Simulation summary

1. Ga3AlN2As2 [Cmm2, No. 35]: DFT-r2SCAN (remark: doubtful) density of states within about 0.4 eV of the Fermi energy 0.091 states/eV per atom